Simulation summary

- Nb2Ru6B (Fm-3m): hybrid DFT (HSE06) (remark: doubtful: it includes the strain energy of another functional's geometry) formation energy per atom -0.44 eV/atom
- Co1 Cu2 (P2/m): MEAM (force field) Hill shear modulus 63.58 GPa, E_Hill 169.0 GPa, isotropic Poisson ratio (VRH) 0.329, polycrystalline longitudinal sound velocity 5.332 km s⁻¹, aggregate shear-wave velocity VS 2.690 km s⁻¹, Debye temperature ΘD from the average sound velocity 395.3 K
- Ba3 Ga2 Ge1 Si1 (C2/c): MACE-MPA-0 (machine-learned potential) formation energy per atom -0.51 eV/atom
- Al2 Ga1 In1 N4(010) surface (C2/m), slab thickness = 7.5 Å: DFT-PBEsol surface energy σ 2.31 J m-2
- O4 Pt1 Ti1 (I41md), N(O) (next to 2 Pt and 1 Ti), substituted fraction x = 1/24: DFT-PBEsol net magnetic moment of the simulation cell (spin only) 1 μB, highest spin magnetic moment among all atomic sites 0.499 μB
- HfIn2, (010) film, about 14 Å thick, with Cd for the outermost In: hybrid DFT (HSE06) vacuum work function 4.15 eV
- Mo2 Ta3 W2 (P-1): DFT-PBEsol mean atomic volume 16.3 Å^3/atom
- ordered Ba0.5Ca0.5Au (P4/mmm), Rb(Ba), substituted fraction x = 1/8: DFT-PBEsol electronic DOS in a window of about ±0.4 eV centered on the Fermi energy 0.618 states/eV per atom
- Ca1 O8 Ti2 W1(100) surface (C2/m), slab thickness = 7.0 Å: HISS E_vac − E_CBM 3.90 eV
- Ir1 Nb1(001) surface (P21/m), slab thickness = 19.5 Å: hybrid DFT (HSE06) vacuum work function 4.04 eV
- Sb1 Y2(101) surface (P4/nmm), slab thickness = 11.7 Å: GAM electronic DOS in a window of about ±0.2 eV centered on the Fermi energy 1.251 states/eV per atom
- strontium zirconium oxide(110) surface (C2/c), slab thickness = 11.1 Å: MS-B86bl E_vac − E_VBM 4.53 eV
- neodymium oxysulphide(10-11) surface (P-3m1), slab thickness = 6.0 Å: DFT-PBEsol highest spin magnetic moment among all atomic sites 2.850 μB
- ZnV2O4 (R3m): r²SCAN+D3(BJ)-ATM highest spin magnetic moment among all atomic sites 1.642 μB; vs lab value: ZnV2O4 (phase not stated): ordered moment 0.8 μB (for V, 4.2 K)
- Cr1 Rb1 Se2 (P-3m1): hybrid DFT (HSE06) theoretical electronic band gap 1.57 eV
- InGa2P3 (Pm), As substituting for P (site 6 of 6), 1 in 12: DFT (r2SCAN) energy of substitution 0.15 eV
- Cu2SnBi (P-3m1), (10-10) surface, 11.0 Å film: SOGGA electronic DOS in a window of about ±0.2 eV centered on the Fermi energy 0.329 states/eV per atom
- monoclinic lanthanum orthovanadate, S(O) (site 2 of 4), substituted fraction x = 1/16: hybrid DFT (HSE06) lattice constant a 6.787 angstrom, cell parameter along the b axis 7.544 angstrom, c 8.377 angstrom, average distance from the dopant atom to the nearest neighboring atom 2.098 angstrom, volume change per atom 4.281 %
- Ag3 Ba4 Ga1 (Pmm2), Va(Ba)^{0} (next to 5 Ag and 2 Ga), pure-element reservoirs, 32-atom supercell: hybrid DFT (HSE06) (remark: doubtful: it includes the strain energy of another functional's geometry) energy of formation 1.65 eV
- Ag1 Al1 (R-3m), Ga(Al) (next to 3 Ag and 9 Al), substituted fraction x = 1/16: hybrid DFT (HSE06) electronic DOS in a window of about ±0.4 eV centered on the Fermi energy 0.233 states/eV per atom
- Cl1 K2 N2 (C2/m): DFT (LDA) electronic DOS in a window of about ±0.2 eV centered on the Fermi energy 0.532 states/eV per atom
- Al2 As1 B1 P2 (P3m1): DFT (LDA) effective mass of electrons 0.34 m_0
- silver metaborate(001) surface (C2/c), slab thickness = 3.8 Å: hybrid DFT (HSE06) surface energy σ 0.44 J m-2
- Y2 Zn3 Zr1 (P-3m1): DFT-PBEsol (remark: without LO-TO splitting) highest phonon wavenumber at q = 0 (without LO–TO splitting) 183 cm^-1
- monocalcium gallate (Fd-3m), H(i)^{0}, pure-element reservoirs, 28-atom supercell: hybrid DFT (HSE06) (remark: doubtful: it includes the strain energy of another functional's geometry) energy of formation 2.22 eV
- O8 Pb2 Te1 U1 (P21/c): hybrid DFT (HSE06) theoretical maximum gap around the Fermi energy 3.683 eV, theoretical occupied-unoccupied gap 3.683 eV
- Co1 Ru1 Sc1 Zr1(110) surface (P4mm), slab thickness = 9.0 Å: DFT-PBEsol (remark: doubtful) highest spin magnetic moment among all atomic sites 0.000 μB
- Hf2 N6 Sc3 Zr1(010) surface (C2/m), slab thickness = 4.8 Å: HSEsol theoretical electronic band gap 0.00 eV
- Co1 Ti4 Zn3 (P4/mmm): PET-OMat-S (machine-learned potential) (remark: without LO-TO splitting) highest phonon wavenumber at q = 0 (without LO–TO splitting) 258 cm^-1
- Pt2 Si3 (P63/mmc), As(Si) (6-fold site), substituted fraction x = 1/24: hybrid DFT (HSE06) electronic DOS in a window of about ±0.4 eV centered on the Fermi energy 0.239 states/eV per atom
- C1 P2 Sc4(010) surface (Pbam), slab thickness = 5.2 Å: DFT (r2SCAN) electronic DOS in a window of about ±0.2 eV centered on the Fermi energy 1.058 states/eV per atom
- Fe1 In1 Ir1 Ti1 (F-43m), Pd(Ir), substituted fraction x = 1/8: DFT-PBEsol electronic DOS in a window of about ±0.4 eV centered on the Fermi energy 0.466 states/eV per atom, spin polarization P close to the Fermi level 4.98 %, net magnetic moment of the simulation cell (spin only) 0.758 μB, highest spin magnetic moment among all atomic sites 0.540 μB